Computed values

Hf₃S₃SeTe₂ (space group P31m, No. 157), under +2.25% shear between [11-20] and [0001] / DFT (LDA) (remark: doubtful: the gap is so narrow that the bands may be crossed or inverted) / computed smallest direct gap: 0.870 eV
Mg₃CdTeS₃ (space group R3m, No. 160), [11-20] axis strained by +1%, remaining dimensions unchanged / r2SCAN50 / computed smallest direct gap: 4.876 eV
NaCaAt₃ (space group P6₃/mmc, No. 194), 2 GPa / DFT-HSE06 / computed smallest direct gap: 2.341 eV
NaCaCdBi (space group F-43m, No. 216) / DFT-HSE06 / computed smallest direct gap: 0.288 eV
Y₂PbSnO₆ (space group R-3, No. 148), with the lattice vectors of La₂PbSnO₆ / GW (G₀W₀@PBEsol) / computed smallest direct gap: 3.997 eV
Mg₃ZnO₄ (space group C2/m, No. 12), (010) biaxial strain, ε∥ = +1.6%, ε⊥ = 0 / DFT-HSE06 / computed smallest direct gap: 5.274 eV
In4AlN5 (space group I-4m2) / DFT-HSE06 / computed smallest direct gap: 1.065 eV
KCdPO4 (space group I-4) / r2SCAN0 / computed smallest direct gap: 6.353 eV